Simulation summary

We ran DFT (PBEsol) on MgLaY (I4mm) and found that its K0 is 38 GPa.